monoclinic ordered In0.5Ga0.5AlO3 in Cm, no. 8
functional: PBEsol
remark: doubtful: it includes the strain energy of another functional's geometry
mixing energy relative to GaAlO3 and InAlO3 in the Cm structure: -4.465 meV per atom